Compound; Space group; Functional; net magnetic moment μ [μB/atom]
rhombohedral CdZnO(OH)F; R3̄m; HSE06+D3; 0.00
monoclinic Ti₈O₂N₃; C2/m; DFT (r2SCAN); 0.00
monoclinic Mg₉ScZr₈N₁₈; C2/m; DFT (r2SCAN); 0.00
Li3ScAl2C3; Imm2; DFT (r2SCAN); 0.00